Calculated properties

Calculations on P6322 SrTa4O11(10-12) on F-43m BeS(110) with r2SCAN+rVV10 yield a work of separation of 0.978 J/m², a shortest distance across of 1.54 Å and an interface dipole of -2.11 eV.